Computed values

Formula; Symmetry; Method; Remark; Cell volume per atom [Å³ per atom]
CuAgZnGeS4; I-4; GAM; -; 21.4
Ba2V2Se2OF2; I4/mmm; HSE06; not the ground state; 19.5
Cd2Hg3STe4; R3m; PET-MAD-S 1.6+D3(BJ) (machine-learned potential); -; 32.7
Li3MoS3F3; R3; HSE06; -; 15.4
BeZnPbTe3; Cc; PBEsol; -; 29.1
ZrVC; C2/m; r2SCAN+SOC; -; 14.0
LaSc2H3At6; Cm; PET-MAD-S 1.6+D3(BJ) (machine-learned potential); -; 27.4
SrCa3Te3S; Amm2; r2SCAN; -; 31.3